DFT results

Calculations on PbAs2O4 (P2_1/c) with r2SCAN shifted to the HSE06 gap yield a photon energy hν at the 1 per micron onset of direct absorption of 4.32 eV, a calculated energy difference ΔE (absorption onset minus band gap) of 0.35 eV, a photon energy hν at the 10 per micron onset of direct absorption of 4.78 eV, a direct absorption coefficient at 589 nm of 0.00 per μm and an ideal solar cell efficiency for a 0.5 μm thick absorber with direct absorption only of 0.0 %.
With r²SCAN, we obtain for MgNiRuP2 (I-4m2) an ε1 at 633 nm of -2.9 and an imaginary part of the dielectric constant at a wavelength of 633 nm of 16.
Calculations on MgCdS2 (P1) with r²SCAN yield an electron effective mass of 0.24 m_e.
With r2SCAN+rVV10, we obtain for La4Ag3Sb8 (I-42m) a dip position in the reflection spectrum of 690 nm and a reflectance R(λ_dip) of 37 %.
Calculations on Ca6N3I2Br (P-3m1) with r²SCAN yield a formation enthalpy of -1.46 eV per atom.
With r²SCAN, we obtain for Sm3AuO6 (P-1) a second-order elastic constant C24 of -6.6 GPa, a second-order elastic constant C25 of -11.2 GPa, a second-order elastic constant C26 of 10.8 GPa, a second-order elastic constant C34 of -7.4 GPa, a second-order elastic constant C35 of -25.5 GPa and a second-order elastic constant C36 of 1.7 GPa.
With r²SCAN, we obtain for Y3Ir2Cu (Pnma) a distance between the nearest iridium and copper atoms of 2.52 Å, a distance between the nearest yttrium and iridium atoms of 2.86 Å and a distance between the nearest yttrium and copper atoms of 2.87 Å.
Calculations on NaTlP2O6 (C2/c) with r²SCAN yield a Tl 6s electron count per atom (filled states) of 1.9, an occupied Tl 6s band centre relative to the VBM of -2.08 eV, a Tl 6p electron count per atom (filled states) of 0.5, an occupied Tl 6p band centre relative to the VBM of -3.77 eV, a P 3p electron count per atom (filled states) of 1.2 and an occupied P 3p band centre relative to the VBM of -5.99 eV.
With r²SCAN, we obtain for TiCoCu (Cmcm) a V/N of 12.6 Å3/atom.
With r2SCAN+rVV10, we obtain for the 121Sb Mössbauer spectrum of Rb4IrSbCl12 (P4/mmm) a δ(Sb) relative to InSb of 1.67 mm/s, an antimony nuclear quadrupole coupling e²Qq of -0.36 mm/s, an electric field gradient Vzz at Sb of 0.82 ×10²¹ V/m² and an EFG asymmetry (Sb) of 0.00.
Calculations on LaScIn2 (Fm-3m) with r²SCAN yield a dip position in the reflection spectrum of 540 nm and a reflectance R(λ_dip) of 53 %.
Calculations on Ca2RhSnO6 (P2_1/c) with r²SCAN yield an abs(m_spin) on Rh (SOC) of 0.49 μ_B.
With r²SCAN, we obtain for La3Rh2Sn4 (C2/m) an average Bader charge of La of 1.43 e, an average Bader charge of Rh of -0.96 e and an average Bader charge of Sn of -0.59 e.
With r2SCAN+U+rVV10, we obtain for Ga2TiF6 (P-3m1) an in-plane (ab) electron effective mass of 16 m_e and an effective mass of electrons along the crystallographic c axis of 20 m_e.
Calculations on Cs3ThF7 (Cm) with r²SCAN yield an electron effective mass of 0.62 m_e.
With r2SCAN+rVV10, we obtain for Ba5Zn3 (P4/mmm) an ε1 at 633 nm of -5.2 and an imaginary part of the dielectric constant at a wavelength of 633 nm of 9.4.